Calculated properties

formula & symmetry & theory & electronic permittivity & refractive index & birefringence & reflectance below the gap & electronic polarisability [Å³ per formula unit] \\
\hline
barium palladium sulfide (BaPdS2) & No. 63 & HSE06 hybrid DFT & 6.25 & 2.50 & 0.599 & 0.184 & 15.4 \\
magnesium nickel oxide (Mg2NiO3) & No. 164 & HSE06 hybrid DFT & 3.49 & 1.87 & 0.032 & 0.091 & 6.00 \\